First-principles data

crystal & symmetry & theory & result \\
\hline
Co$_3$PdSb$_{12}$ & R$\bar{3}$, rhombohedral & r2SCAN meta-GGA & DOS at E$_F$ with SOC 0.28 per eV per atom \\
BaYbAgS3 & C2/m & r2SCAN meta-GGA & DOS at E$_F$ with SOC 0.82 per eV per atom \\
Ca5Sb3O & I4/mcm & r²SCAN+rVV10 & DOS at E$_F$ with SOC 0.32 per eV per atom \\
PtAg$_3$Au$_{12}$ & P4/mmm, tetragonal & r2SCAN meta-GGA & DOS at E$_F$ with SOC 0.28 per eV per atom \\
Ba$_3$Au$_4$Zn$_2$Al$_2$ & P$\bar{3}$m1, trigonal & r2SCAN meta-GGA & DOS at E$_F$ with SOC 0.56 per eV per atom \\
CaIr12B6 & R-3m & r2SCAN meta-GGA & DOS at E$_F$ with SOC 0.65 per eV per atom; binding energy per atom relative to free atoms (SOC included) 6.34 eV/atom \\
ordered Pa$_3$PTe$_{1.5}$S$_{0.5}$ & C2/m, monoclinic & r²SCAN+rVV10 & DOS at E$_F$ with SOC 1.71 per eV per atom \\
CaAgSn$_2$Te$_4$ & P2/m, monoclinic & r²SCAN+rVV10 & DOS at E$_F$ with SOC 0.24 per eV per atom \\
BiNiTe & P2$_1$3, cubic & r2SCAN meta-GGA & DOS at E$_F$ with SOC 0.59 per eV per atom \\
CuZnSn2As4 & I-4 & r²SCAN+rVV10 & DOS at E$_F$ with SOC 0.33 per eV per atom \\
Ba$_2$Pt & Fm$\bar{3}$m, cubic & r2SCAN meta-GGA & DOS at E$_F$ with SOC 0.60 per eV per atom \\
Ni9Zn2Sb & P4/mmm & r2SCAN meta-GGA & DOS at E$_F$ with SOC 0.57 per eV per atom \\
CeAuSiH & P$\bar{3}$m1, trigonal & r2SCAN meta-GGA & DOS at E$_F$ with SOC 0.23 per eV per atom \\
La$_2$IrSi & P2$_1$/m, monoclinic & r2SCAN meta-GGA & DOS at E$_F$ with SOC 0.79 per eV per atom; binding energy per atom relative to free atoms (SOC included) 5.51 eV/atom \\
Hf$_2$Cu$_3$ & I4/mmm, tetragonal & r2SCAN meta-GGA & DOS at E$_F$ with SOC 0.51 per eV per atom; binding energy per atom relative to free atoms (SOC included) 4.87 eV/atom \\
HfZr$_2$Ni$_3$PdAs$_4$ & Pm, monoclinic & r2SCAN meta-GGA & DOS at E$_F$ with SOC 0.15 per eV per atom \\